Relaxed structures from a DFT study of these cases:
- an As dangling bond (backed by one As, one Ga and one In) with added SH near the interface of Al2O3 on As-terminated In0.5Ga0.5As(001)
- an As dangling bond (backed by one As, one Ga and one In) near the interface of Al2O3 on As-terminated In0.5Ga0.5As(001)

They can include metastable forms and reference structures, such as a clean host or a free molecule. Learned potentials proposed many of the starting structures, and made any amorphous part.

A periodic cell (Al58As56Ga24H4In24O81S, charge -1, net moment 1 μB), relaxed in r2SCAN:
248
Lattice="11.849 0 0 0 11.7451 0 -0.5169 -0.4714 31.2563" pbc="T T T"
As 4.153 4.712 0.218
As 9.549 9.735 0.199
As 7.841 1.976 0.268
As 0.619 6.518 0.336
As 8.104 7.709 0.252
As 10.635 4.791 0.358
H 5.262 5.736 0.423
As 1.701 1.286 0.464
As 3.48 9.258 0.686
In 5.73 2.898 1.648
In 5.818 8.619 1.582
In 11.494 8.656 1.664
Ga 8.587 11.515 1.675
In 11.727 2.854 1.762
Ga 2.558 5.771 1.796
Ga 8.998 5.894 1.842
Ga 2.796 11.329 1.792
As 4.16 1.301 3.103
As 10.039 1.29 3.088
As 7.368 4.389 3.116
As 4.156 7.138 3.193
As 1.287 10.032 3.247
As 7.243 10.116 3.232
As 1.462 4.191 3.343
As 10.136 7.295 3.456
Ga 8.682 2.809 4.551
Ga 2.771 8.605 4.642
Ga 2.841 2.712 4.7
In 5.707 5.683 4.7
Ga 8.642 8.706 4.75
In 5.696 11.623 4.686
In 11.583 11.582 4.659
In 11.698 5.687 4.773
As 1.397 1.273 6.126
As 7.346 1.345 6.101
As 10.015 4.222 6.138
As 4.089 10.127 6.13
As 4.164 4.181 6.192
As 1.443 7.183 6.191
As 7.273 7.202 6.171
As 10.025 10.148 6.2
In 11.651 2.764 7.585
Ga 2.78 5.682 7.608
Ga 8.654 5.725 7.597
In 11.647 8.646 7.629
In 5.69 8.681 7.632
Ga 2.741 11.564 7.62
Ga 8.675 11.629 7.61
In 5.763 2.741 7.657
As 4.125 1.277 9.102
As 10.05 1.316 9.076
As 1.388 4.244 9.069
As 7.316 4.27 9.108
As 4.114 7.157 9.077
As 10.021 7.179 9.088
As 1.391 10.113 9.112
As 7.31 10.161 9.083
Ga 2.758 2.781 10.527
Ga 8.703 2.796 10.524
In 11.602 5.679 10.543
Ga 2.747 8.597 10.543
In 5.734 -0.158 10.607
In 11.635 -0.15 10.557
In 5.682 5.714 10.581
Ga 8.666 8.685 10.55
As 1.365 1.365 11.997
As 7.341 1.387 12.023
As 1.337 7.148 12.005
As 7.282 7.208 12.011
As 4.155 10.027 11.994
As 10.048 10.144 12.042
As 4.098 4.218 12.059
As 10.053 4.186 12.052
Ga 2.766 -0.181 13.303
Ga 8.633 5.69 13.402
Ga 8.733 -0.039 13.481
Ga 2.644 5.649 13.481
In -0.216 8.636 13.506
In -0.194 2.769 13.606
In 5.766 2.82 13.563
In 5.726 8.622 13.599
As 4.105 1.222 14.791
As 1.396 10.233 14.819
As 3.976 7.099 14.928
As 9.939 7.123 14.87
As 7.386 10.257 14.893
As 10.094 1.32 15.148
As 1.358 4.228 15.142
As 7.291 4.404 15.053
Ga 2.819 8.839 16.272
Ga 8.75 8.759 16.316
In 5.595 -0.22 16.372
Ga 2.749 2.498 16.413
Ga 8.671 2.918 16.469
In 11.489 5.762 16.479
In 5.483 5.704 16.571
In -0.125 11.491 16.62
As 0.725 7.948 17.5
As 6.552 7.955 17.511
H 8.383 0.319 17.736
As 4.522 3.51 17.736
As 2.072 0.568 17.803
As 7.277 1.359 17.767
As 10.613 9.437 17.925
As 4.637 9.582 17.863
As 9.949 4.491 18.236
H 1.049 7.659 18.952
Al 2.985 3.968 19.433
O 9.578 -0.248 19.713
O 1.383 4.654 19.814
O 6.833 5.901 19.821
Al -0.214 3.775 19.889
Al 6.885 7.837 19.91
O -0.033 1.977 19.999
Al 8.587 5.692 19.969
Al 1.551 1.082 20.102
Al 7.434 1.733 20.197
O 6.919 9.609 20.18
O 4.52 0.357 20.293
O 8.75 7.468 20.381
Al 10.364 1.045 20.483
O 9.098 2.318 20.527
O 3.817 5.193 20.497
Al 8.318 10.657 20.508
O 2.758 2.501 20.606
Al 5.607 10.814 20.617
O 6.072 2.786 20.725
Al 4.477 1.957 20.774
Al 5.445 5.761 20.89
O 7.114 0.153 20.956
Al 2.149 5.853 21.089
O 5.425 7.528 21.108
O 1.158 -0.083 21.342
O 2.585 7.551 21.387
O 11.019 3.963 21.549
O 8.639 4.931 21.586
Al 9.826 8.213 21.644
O 0.434 6.261 21.755
O -0.312 8.837 21.817
O 9.129 9.849 21.855
Al 9.325 3.332 22.016
Al 4.08 8.328 22.015
O 4.68 10.045 21.99
O 10.504 0.684 22.25
O 6.19 5.125 22.422
Al 1.036 7.793 22.448
Al 0.649 10.367 22.355
O 4.387 2.626 22.528
Al 6.167 3.322 22.472
O 2.264 4.923 22.615
O 7.79 2.548 22.66
Al 0.355 4.731 22.718
Al 2.729 3.269 22.782
O 1.01 2.896 22.923
Al 7.901 5.867 22.929
O 9.24 7.139 22.967
O 1.933 9.375 23.026
Al -0.358 1.832 23.2
Al 9.737 10.812 23.212
Al 4.771 10.953 23.564
O 5.903 0.71 23.747
O 10.142 2.911 23.68
O 4.046 7.688 23.711
O 11.393 10.64 23.815
O 8.461 -0.023 23.992
Al 7.496 1.451 24.012
O 3.535 0.49 24.17
O 1.099 7.41 24.21
O 6.091 3.14 24.312
O 7.079 6.976 24.285
O 6.098 9.931 24.276
Al 4.663 1.89 24.447
O 8.33 4.81 24.377
O -0.352 5.107 24.393
O 9.033 9.402 24.49
O 0.494 1.209 24.612
Al 8.837 7.679 24.619
Al 2.525 8.581 24.601
O 3.121 3.184 24.662
Al 5.345 7.121 24.749
O 3.767 9.927 24.842
Al 9.99 4.233 24.881
Al 7.666 10.383 24.878
Al 6.667 4.615 25.108
O 5.05 5.42 25.237
Al 0.018 -0.313 25.322
Al 1.646 2.276 25.424
Al 0.652 6.213 25.441
Al 3.075 -0.37 25.732
O 7.945 1.652 25.784
Al 3.534 4.601 25.806
O 9.753 7.037 25.913
Al 5.308 9.754 25.937
O 1.426 10.626 25.918
O 2.324 5.807 25.961
O 4.998 1.898 26.257
O 5.282 8.008 26.283
O 0.913 3.44 26.405
O 9.858 3.469 26.448
O 2.259 8.359 26.372
O 10.714 0.335 26.488
O 2.543 1.172 26.455
O 7.038 10.102 26.49
Al 9.543 1.675 26.655
Al 6.609 2.281 26.769
O 6.819 4.06 26.75
O 4.458 10.993 26.905
O 0.271 6.69 27.19
O 3.599 3.808 27.414
Al 10.303 7.799 27.405
O 11.173 9.371 27.383
Al 1.174 9.521 27.413
Al 2.197 6.926 27.524
Al 3.625 2.005 27.587
Al 5.218 7.559 28.021
O 8.974 11.212 28.049
Al 1.118 3.575 28.111
O 8.566 8.38 28.129
Al 7.766 9.955 28.086
Al 10.779 11.046 28.118
O 3.883 6.439 28.217
Al 9.724 3.75 28.301
Al 6.768 4.815 28.346
O 6.986 1.89 28.401
O 9.43 2.002 28.395
O 6.624 6.565 28.389
O 0.723 11.124 28.406
O 1.997 2.131 28.732
O 11.373 4.159 28.691
O 1.783 5.204 28.704
O 1.854 8.402 28.718
Al 4.877 11.11 28.665
O 8.464 4.903 28.761
O 4.759 9.058 28.812
O 4.563 1.253 28.9
O 10.261 6.775 28.886
Al 3.659 4.81 28.977
Al -0.025 5.881 29.03
O 6.654 11.004 29.014
Al 8.421 6.829 29.123
Al 8.168 0.707 29.19
O 5.481 4.002 29.217
O 3.16 10.976 29.315
Al 1.798 0.427 29.376
Al 3.147 9.21 29.648
Al 5.798 2.25 29.699
H 10.739 1.32 30.268
S 10.303 0.054 30.417

A periodic cell (Al58As56Ga24H4In24O81S), relaxed in r2SCAN:
248
Lattice="11.849 0 0 0 11.7451 0 -0.5169 -0.4714 31.2563" pbc="T T T"
H 0.331 0.11 0.137
As 7.899 2.113 0.235
As 4.108 4.701 0.199
As 8.153 7.771 0.207
As 1.388 1.187 0.337
As 10.627 4.857 0.39
H 5.218 5.727 0.383
As 0.639 6.53 0.473
As 3.493 9.359 0.636
As 9.676 9.774 0.59
In 5.84 8.702 1.504
Ga 8.49 0.04 1.666
In 11.695 2.895 1.735
In 5.726 2.98 1.689
Ga 2.815 11.449 1.713
Ga 8.992 5.98 1.84
Ga 2.601 5.744 1.875
In 11.645 8.599 1.944
As 4.184 1.326 3.08
As 10.061 1.348 3.118
As 7.392 4.445 3.12
As 4.197 7.199 3.156
As 7.302 10.159 3.166
As 1.397 10.149 3.29
As 1.461 4.162 3.35
As 10.123 7.243 3.559
Ga 8.694 2.854 4.58
Ga 2.868 2.724 4.715
In 5.714 5.739 4.698
Ga 2.835 8.652 4.658
In 5.738 11.644 4.658
In 11.608 11.622 4.691
In 11.74 5.652 4.838
Ga 8.666 8.752 4.775
As 1.431 1.299 6.148
As 7.358 1.371 6.098
As 4.154 10.156 6.137
As 4.189 4.214 6.182
As 10.033 4.221 6.183
As 1.482 7.216 6.179
As 7.29 7.239 6.175
As 10.052 10.182 6.214
Ga 8.693 -0.084 7.624
In 11.684 2.774 7.63
Ga 2.807 5.712 7.615
Ga 8.677 5.756 7.613
In 11.681 8.664 7.638
Ga 2.783 11.583 7.631
In 5.78 2.772 7.663
In 5.723 8.705 7.666
As 4.156 1.3 9.109
As 10.075 1.326 9.097
As 1.42 4.275 9.079
As 7.34 4.293 9.112
As 4.142 7.175 9.088
As 10.051 7.202 9.093
As 1.427 10.13 9.114
As 7.344 10.187 9.098
Ga 2.787 2.802 10.538
Ga 8.729 2.818 10.538
In 5.762 -0.136 10.624
In 11.668 -0.142 10.573
In 5.709 5.731 10.597
In 11.628 5.701 10.56
Ga 2.775 8.614 10.559
Ga 8.699 8.707 10.566
As 1.395 1.382 12.003
As 7.372 1.405 12.034
As 1.367 7.165 12.016
As 7.313 7.224 12.019
As 4.186 10.043 12.005
As 4.128 4.232 12.068
As 10.081 4.204 12.062
As 10.083 10.155 12.055
Ga 2.796 -0.165 13.314
Ga 8.66 5.705 13.418
Ga 8.765 -0.026 13.492
Ga 2.673 5.662 13.493
In -0.187 8.644 13.525
In -0.163 2.782 13.617
In 5.795 2.834 13.575
In 5.755 8.632 13.614
As 4.138 1.235 14.801
As 1.428 10.245 14.826
As 4.008 7.103 14.942
As 9.971 7.13 14.886
As 7.418 10.265 14.899
As 7.319 4.412 15.066
As 10.128 1.33 15.155
As 1.391 4.239 15.152
Ga 2.849 8.848 16.28
Ga 8.784 8.772 16.327
In 5.63 -0.21 16.381
Ga 2.78 2.507 16.424
Ga 8.698 2.921 16.478
In 11.525 5.771 16.497
In -0.09 -0.244 16.63
In 5.514 5.706 16.591
As 0.758 7.961 17.507
As 6.583 7.96 17.512
H 8.425 0.315 17.742
As 2.118 0.568 17.803
As 7.319 1.354 17.774
As 4.555 3.498 17.767
As 10.644 9.451 17.94
As 4.668 9.59 17.868
As 9.978 4.487 18.241
H 1.088 7.677 18.959
Al 2.993 3.936 19.446
O 9.592 -0.273 19.746
O 1.39 4.646 19.744
O 6.864 5.879 19.818
Al -0.179 3.721 19.859
Al 6.907 7.828 19.908
O -0.014 1.934 19.973
Al 8.62 5.691 19.969
Al 1.563 1.034 20.104
Al 7.458 1.729 20.206
O 6.928 9.599 20.187
O 4.508 0.348 20.304
O 8.763 7.466 20.394
Al 10.395 1.014 20.51
O 9.132 2.305 20.523
Al 8.317 10.651 20.533
O 3.805 5.15 20.561
Al 5.609 10.808 20.609
O 2.729 2.483 20.662
O 6.09 2.785 20.706
Al 4.49 1.956 20.764
Al 5.462 5.73 20.875
O 7.109 0.151 20.952
Al 2.11 5.828 21.04
O 5.439 7.499 21.078
O 1.133 -0.138 21.309
O 2.615 7.508 21.402
O 11.123 3.865 21.571
O 8.727 4.936 21.594
O 0.368 6.381 21.59
Al 9.833 8.228 21.658
O -0.327 8.886 21.862
O 9.107 9.846 21.894
Al 9.334 3.303 22.011
Al 4.127 8.305 21.998
O 4.713 10.024 21.996
O 10.494 0.687 22.284
O 6.233 5.115 22.401
Al 1.061 7.838 22.394
Al 0.625 10.396 22.411
O 4.405 2.645 22.497
Al 6.175 3.314 22.461
O 1.96 4.737 22.49
O 7.788 2.529 22.638
Al 0.16 4.977 22.619
Al 2.689 3.171 22.741
Al 7.924 5.876 22.916
O 9.277 7.145 22.982
O 1.909 9.376 23.044
O 1.213 2.388 23.314
Al 9.718 10.804 23.253
Al 11.392 1.775 23.367
Al 4.783 10.961 23.563
O 5.888 0.729 23.748
O 10.097 2.959 23.661
O 4.092 7.702 23.701
O 11.388 10.711 23.872
O 8.46 0.004 24.021
Al 7.473 1.467 24.024
O 3.524 0.504 24.091
O 1.224 7.253 24.086
O 7.086 7.029 24.224
O 6.117 3.136 24.311
O 11.422 5.139 24.306
O 6.115 9.976 24.347
Al 4.627 1.926 24.416
O 8.317 4.825 24.374
O 9.021 9.421 24.538
O 3.211 3.286 24.598
Al 8.797 7.698 24.618
Al 2.57 8.54 24.554
Al 5.388 7.176 24.766
O 3.749 9.957 24.828
Al 9.953 4.238 24.898
Al 7.681 10.438 24.967
O -0.058 1.361 25.05
Al 6.681 4.623 25.095
Al 1.489 2.374 25.203
O 5.116 5.468 25.24
Al 0.826 6.009 25.315
Al -0.186 -0.33 25.496
Al 2.995 -0.305 25.643
O 7.898 1.639 25.824
Al 3.611 4.604 25.775
O 2.498 5.895 25.92
O 9.571 6.948 25.943
O 1.355 10.735 25.943
Al 5.282 9.84 25.974
O 4.932 1.956 26.241
O 0.97 3.716 26.202
O 2.446 1.302 26.259
O 5.31 8.078 26.295
O 2.235 8.424 26.307
O 9.859 3.405 26.449
O 10.319 -0.011 26.607
O 7.03 10.282 26.588
Al 9.52 1.594 26.673
Al 6.548 2.322 26.743
O 6.809 4.085 26.743
O 0.317 6.655 26.902
O 4.367 11.103 26.864
Al 10.624 7.532 27.19
O 11.176 9.225 27.197
Al 1.138 9.545 27.329
O 3.517 3.855 27.419
Al 2.162 6.975 27.449
Al 3.499 2.045 27.488
Al 1.082 3.67 27.948
Al 5.21 7.608 28.027
O 3.836 6.518 28.237
Al 10.585 10.649 28.242
Al 9.678 3.717 28.284
Al 6.745 4.826 28.343
O 8.304 8.493 28.349
Al 7.604 10.053 28.256
O 6.842 2.035 28.42
O 9.334 1.966 28.424
O 6.582 6.56 28.396
O 0.482 11.118 28.391
O 1.83 2.143 28.565
O 1.782 8.424 28.646
Al 4.713 11.226 28.625
O 8.914 11.186 28.65
O 11.342 4.114 28.668
O 1.69 5.276 28.69
O 8.447 4.903 28.76
O 10.305 6.727 28.757
O 4.69 9.137 28.763
O 4.396 1.35 28.885
Al 3.608 4.884 28.948
Al 8.423 6.878 29.029
O 6.459 11.192 29.038
Al 1.589 0.466 29.247
Al 7.944 0.836 29.199
O 5.394 4.104 29.213
O 2.975 11.024 29.193
Al -0.095 5.759 29.294
Al 3.059 9.255 29.568
Al 5.614 2.359 29.687
S 10.764 9.489 30.329

A periodic cell (Al58As56Ga24H4In24O81S, charge -1, net moment 1 μB), relaxed in r2SCAN:
248
Lattice="11.849 0 0 0 11.7451 0 -0.5169 -0.4714 31.2563" pbc="T T T"
As 7.898 1.995 0.249
As 4.109 4.63 0.187
As 9.499 9.658 0.21
As 10.603 4.75 0.299
As 0.598 6.473 0.313
As 7.986 7.586 0.259
As 1.779 1.443 0.38
H 5.209 5.661 0.42
As 3.438 9.295 0.657
In 5.689 2.836 1.645
In 5.756 8.56 1.551
In 11.691 2.79 1.654
In 11.424 8.558 1.698
Ga 2.749 11.392 1.719
Ga 8.595 11.463 1.69
Ga 2.51 5.679 1.786
Ga 8.918 5.812 1.778
As 4.14 1.248 3.109
As 10.033 1.257 3.068
As 7.337 4.312 3.098
As 4.101 7.09 3.152
As 1.254 10.023 3.175
As 7.205 10.058 3.203
As 1.389 4.113 3.312
As 10.058 7.181 3.441
Ga 8.661 2.754 4.542
Ga 2.727 8.586 4.589
In 11.567 11.535 4.637
Ga 2.808 2.681 4.679
In 5.672 5.646 4.657
Ga 8.608 8.653 4.722
In 5.683 11.569 4.678
In 11.671 5.63 4.762
As 1.378 1.229 6.112
As 7.329 1.295 6.095
As 9.99 4.171 6.134
As 7.24 7.152 6.15
As 4.06 10.078 6.108
As 4.136 4.151 6.168
As 1.416 7.153 6.156
As 10 10.101 6.173
In 5.741 2.709 7.633
In 11.636 2.72 7.576
Ga 2.757 5.657 7.586
Ga 8.632 5.683 7.582
In 5.664 8.638 7.613
In 11.627 8.61 7.608
Ga 2.725 11.523 7.604
Ga 8.66 11.582 7.598
As 4.112 1.241 9.087
As 10.038 1.272 9.069
As 1.373 4.212 9.054
As 7.298 4.231 9.098
As 4.094 7.122 9.07
As 10.004 7.142 9.073
As 1.375 10.073 9.101
As 7.292 10.116 9.07
Ga 2.75 2.751 10.513
Ga 8.695 2.761 10.514
In 11.593 5.651 10.532
Ga 2.735 8.567 10.539
Ga 8.654 8.649 10.54
In 5.671 5.682 10.571
In 5.725 11.555 10.593
In 11.63 11.562 10.552
As 1.363 1.336 11.992
As 7.336 1.353 12.017
As 10.047 4.155 12.046
As 1.331 7.114 12.005
As 7.273 7.175 12.008
As 4.147 10.001 11.993
As 10.041 10.11 12.036
As 4.092 4.186 12.054
Ga 2.769 -0.199 13.308
Ga 8.632 5.663 13.4
Ga 8.734 -0.069 13.475
Ga 2.645 5.619 13.483
In -0.218 8.609 13.504
In -0.188 2.747 13.602
In 5.768 2.794 13.555
In 5.722 8.596 13.596
As 4.114 1.206 14.801
As 1.396 10.209 14.818
As 3.979 7.066 14.937
As 9.942 7.093 14.873
As 7.388 10.23 14.891
As 10.104 1.295 15.145
As 7.296 4.376 15.059
As 1.364 4.201 15.152
Ga 8.755 8.735 16.312
Ga 2.826 8.821 16.269
In 5.609 -0.24 16.378
Ga 2.759 2.475 16.432
Ga 8.681 2.889 16.468
In 11.5 5.747 16.489
In 5.502 5.684 16.584
In -0.112 11.475 16.627
As 0.728 7.939 17.505
As 6.559 7.94 17.521
H 8.41 0.291 17.742
As 2.094 0.541 17.81
As 7.307 1.333 17.782
As 4.533 3.489 17.776
As 10.61 9.424 17.925
As 4.637 9.565 17.864
As 9.974 4.491 18.27
H 1.047 7.646 18.958
Al 3 3.98 19.46
O 9.62 -0.231 19.743
O 1.399 4.691 19.78
O 6.871 5.906 19.848
Al -0.17 3.77 19.904
Al 6.91 7.853 19.919
O 0.009 1.982 19.992
Al 8.626 5.712 19.99
Al 1.58 1.071 20.107
Al 7.493 1.75 20.209
O 6.945 9.632 20.174
O 4.553 0.382 20.295
O 8.77 7.491 20.406
Al 10.42 1.054 20.515
O 9.159 2.344 20.539
Al 8.348 10.675 20.518
O 2.754 2.513 20.642
O 3.819 5.185 20.575
Al 5.645 10.846 20.633
Al 4.52 1.999 20.736
O 6.133 2.813 20.707
Al 5.472 5.767 20.907
O 7.15 0.174 20.967
Al 2.117 5.861 21.073
O 5.442 7.536 21.1
O 1.154 -0.1 21.315
O 2.609 7.539 21.419
O 11.159 3.894 21.63
O 8.746 4.96 21.616
O 0.377 6.391 21.667
Al 9.852 8.251 21.661
O -0.305 8.912 21.85
O 9.133 9.875 21.882
Al 9.363 3.333 22.043
Al 4.116 8.343 22.015
O 4.732 10.056 22.002
O 10.519 0.729 22.286
O 6.253 5.14 22.423
Al 1.059 7.867 22.433
Al 0.652 10.421 22.404
O 4.435 2.676 22.48
Al 6.206 3.334 22.464
O 2.018 4.798 22.535
O 7.824 2.558 22.658
Al 0.21 4.988 22.713
Al 2.74 3.226 22.757
Al 7.95 5.899 22.943
O 9.302 7.167 22.988
O 1.944 9.406 23.036
Al 9.746 10.839 23.239
Al 11.443 1.83 23.341
O 1.248 2.47 23.283
Al 4.811 10.987 23.568
O 5.922 0.753 23.73
O 10.133 2.989 23.699
O 4.083 7.721 23.71
O 11.407 10.713 23.857
O 8.488 0.026 24.022
Al 7.504 1.491 24.038
O 3.557 0.516 24.096
O 7.113 7.058 24.241
O 1.149 7.369 24.165
O 6.141 3.154 24.309
O 6.141 10.005 24.343
Al 4.665 1.938 24.422
O 8.338 4.858 24.413
O -0.404 5.181 24.4
O 9.06 9.449 24.516
O 3.25 3.292 24.604
Al 8.85 7.726 24.625
Al 2.561 8.598 24.59
Al 5.395 7.187 24.754
O 3.786 9.965 24.835
Al 7.713 10.447 24.949
O 0.054 1.346 24.97
Al 9.973 4.252 24.954
Al 6.675 4.64 25.105
Al 1.556 2.365 25.203
O 5.099 5.486 25.226
Al -0.108 -0.308 25.46
Al 0.717 6.193 25.451
Al 3.038 -0.308 25.656
O 7.94 1.65 25.834
Al 3.571 4.646 25.775
O 2.414 5.906 25.947
O 9.708 7.061 25.942
O 1.401 10.675 25.87
Al 5.326 9.833 25.976
O 4.995 1.919 26.228
O 1.017 3.634 26.249
O 2.504 1.284 26.27
O 5.321 8.077 26.285
O 2.252 8.409 26.348
O 9.866 3.432 26.505
O 10.471 0.114 26.629
O 7.1 10.201 26.573
Al 9.549 1.648 26.715
O 6.81 4.094 26.744
Al 6.588 2.326 26.76
O 4.416 11.077 26.881
O 0.288 6.692 27.17
O 3.622 3.861 27.385
Al 10.304 7.795 27.418
O 11.203 9.338 27.419
Al 1.197 9.567 27.375
Al 3.575 2.054 27.48
Al 2.22 6.979 27.519
Al 1.141 3.639 27.978
Al 5.242 7.601 28.016
O 3.897 6.499 28.234
O 8.568 8.411 28.182
Al 7.76 9.988 28.214
Al 6.772 4.847 28.337
O 6.648 6.597 28.348
Al 10.783 10.927 28.278
O 0.745 11.198 28.298
O 6.924 2.013 28.419
Al 9.725 3.71 28.409
O 9.411 1.947 28.48
O 1.964 2.166 28.585
O -0.448 4.157 28.628
Al 4.821 11.216 28.634
O 9.008 11.172 28.562
O 1.798 5.244 28.666
O 1.873 8.458 28.694
O 8.461 4.899 28.769
O 4.778 9.115 28.784
O 4.501 1.344 28.855
O 10.263 6.765 28.886
Al 3.664 4.85 28.951
Al -0.015 5.875 29.003
O 6.58 11.122 28.989
Al 8.418 6.832 29.137
Al 7.979 0.771 29.21
O 5.453 4.102 29.221
Al 1.783 0.497 29.308
O 3.141 11.025 29.3
Al 3.168 9.255 29.627
Al 5.703 2.354 29.706
S 10.938 10.921 30.668
H 0.106 10.048 30.782
